First-principles data

PBEsol gives the (0001) surface of Fe3Pt (P63/mmc) (10.6 Å film) a calculated energy band gap of 0.0 eV.
PBEsol predicts that Pd₅Pt(100) (C2/m) (d_slab = 6.7 Å) has a calculated energy band gap of 0.0 eV.
PBEsol predicts that the (110) surface of Ti2TaRh3 (P4/mmm) (8.2 Å film) has a calculated energy band gap of 0.0 eV.
HSE06 predicts that Zn₆CuHf₂ (P3̄m1) has a calculated energy band gap of 0.0 eV.